First-principles data

[AM05] MoPd3Si5 (molybdenum palladium silicide) (space group P3m1) (remark: doubtful: it includes the strain energy of another functional's geometry): formation energy = -0.14 eV per atom
[GGA-PBEsol] PdNiCuSn (space group Pmmm): transverse speed of sound in a polycrystal = 2.408 km/s, elastic Debye temperature = 334.3 K